LiP₃S₂ [P2₁/m, no. 11]
functional: DFT-r2SCAN
density: 2.15 g/cm^3
ΔE vs. competing phases: 255 meV atom⁻¹
cohesive energy per atom: 3.23 eV/atom

NaPF6 [R-3]
functional: r2SCAN+rVV10
density: 2.31 g/cm^3
ΔE vs. competing phases: 31 meV atom⁻¹
cohesive energy per atom: 4.21 eV/atom
experiment: NaPF6 (Fm-3m): density = 2.369 g/cm³ (298 K)

ordered In₁.₅Al₀.₅Se₂.₅S₀.₅ [P1, no. 1]
functional: r2SCAN+rVV10
density: 4.81 g/cm^3
ΔE vs. competing phases: 37 meV atom⁻¹
cohesive energy per atom: 3.59 eV/atom

cesium calcium iodide (CsCaI₃) [Pm3̄m, no. 221]
functional: r2SCAN+rVV10
density: 4.03 g/cm^3
ΔE vs. competing phases: 31 meV atom⁻¹
cohesive energy per atom: 3.30 eV/atom
experiment: CsCaI3 (Pnma): density = 4.1 g/cm³ (single crystal)

HfMoTe [P4/nmm, no. 129]
functional: r2SCAN+rVV10
density: 10.20 g/cm^3
ΔE vs. competing phases: 151 meV atom⁻¹
cohesive energy per atom: 5.48 eV/atom
N(EF): 0.26 per eV per atom

SrGe2O5 [P-1]
functional: DFT-r2SCAN
density: 5.42 g/cm^3
cohesive energy per atom: 5.22 eV/atom

Li₂TlCu₂Te₃ [P4̄m2, no. 115], nonmagnetic calculation
functional: DFT-r2SCAN
density: 6.29 g/cm^3
cohesive energy per atom: 2.97 eV/atom
N(EF): 0.393 per eV per atom

β-molybdenum disilicide
functional: DFT-r2SCAN
density: 6.33 g/cm^3
ΔE vs. competing phases: 30 meV atom⁻¹
cohesive energy per atom: 5.43 eV/atom
experiment: density = 6.32 g/cm³ (β, CrSi2 type)

RbBe₂F₅ [P321, no. 150]
functional: r2SCAN+rVV10
density: 2.99 g/cm^3
ΔE vs. competing phases: 5 meV atom⁻¹
cohesive energy per atom: 5.09 eV/atom

Na₂In [Cmcm, no. 63]
functional: r2SCAN+rVV10
density: 3.33 g/cm^3
cohesive energy per atom: 1.80 eV/atom
N(EF): 0.289 per eV per atom

ordered SbOI₀.₅Cl₀.₅ [C2/m, no. 12]
functional: DFT-r2SCAN
density: 4.61 g/cm^3
cohesive energy per atom: 3.32 eV/atom

CaZn₂Si₂ [I4/mmm, no. 139]
functional: DFT-r2SCAN
density: 4.22 g/cm^3
cohesive energy per atom: 3.21 eV/atom
N(EF): 0.149 per eV per atom

Sr₇Ge₂Te₂S₇ [P3m1, no. 156]
functional: DFT-r2SCAN
density: 4.16 g/cm^3
ΔE vs. competing phases: 39 meV atom⁻¹
cohesive energy per atom: 4.42 eV/atom

silver perrhenate (AgReO₄) [Cmcm, no. 63]
functional: DFT-r2SCAN
density: 5.87 g/cm^3
cohesive energy per atom: 5.02 eV/atom
experiment: AgReO4 (I41/a): density = 6.933 g/cm³

SrGaN [Cmcm, no. 63]
functional: DFT-r2SCAN
density: 4.87 g/cm^3
ΔE vs. competing phases: 24 meV atom⁻¹
cohesive energy per atom: 3.86 eV/atom
N(EF): 0.17 per eV per atom

Fe₂AlSi [Fm3̄m, no. 225]
functional: DFT-r2SCAN
density: 6.48 g/cm^3
ΔE vs. competing phases: 33 meV atom⁻¹
cohesive energy per atom: 4.64 eV/atom
N(EF): 0.63 per eV per atom

GeSi₂O₆ [P2₁/c, no. 14]
functional: DFT-r2SCAN
density: 3.19 g/cm^3
ΔE vs. competing phases: 27 meV atom⁻¹
cohesive energy per atom: 5.96 eV/atom

RbNbMoO6 [C2], no spin
functional: DFT-r2SCAN
density: 4.36 g/cm^3
cohesive energy per atom: 5.82 eV/atom

GaSi₂As [R3m, no. 160]
functional: DFT-r2SCAN
density: 3.90 g/cm^3
ΔE vs. competing phases: 50 meV atom⁻¹
cohesive energy per atom: 3.94 eV/atom

CuZrTaS₅ [P2₁/m, no. 11]
functional: r2SCAN+rVV10
density: 4.97 g/cm^3
ΔE vs. competing phases: 41 meV atom⁻¹
cohesive energy per atom: 5.43 eV/atom

Nb₃Sb [Pm3̄n, no. 223]
functional: DFT-r2SCAN
density: 9.03 g/cm^3
ΔE vs. competing phases: -157 meV atom⁻¹
cohesive energy per atom: 5.82 eV/atom
N(EF): 0.33 per eV per atom
experiment: density = 9.126 g/cm³ (β-W)

Cs2TlSbI6 [C2/m]
functional: r2SCAN+rVV10
density: 4.74 g/cm^3
ΔE vs. competing phases: 33 meV atom⁻¹
cohesive energy per atom: 2.56 eV/atom

Ba₂PdH₆ [I4/mmm, no. 139]
functional: DFT-r2SCAN
density: 4.82 g/cm^3
ΔE vs. competing phases: 74 meV atom⁻¹
cohesive energy per atom: 2.97 eV/atom

Rb₃H₂(OH) [Pm, no. 6]
functional: r2SCAN+rVV10
density: 3.10 g/cm^3
ΔE vs. competing phases: 21 meV atom⁻¹
cohesive energy per atom: 2.53 eV/atom